DFT results

Task: estimate the DFT-HSE06 result for zinc tin antimonide [I$\bar{4}$2d].
Answer: calculated largest spacing between adjacent energy levels near the Fermi level 0.414 eV and calculated energy gap between occupied and unoccupied states 0.414 eV
In experiments on ZnSnSb2 (I-42d), the band gap is 0.4 eV (chalcopyrite, 298 K).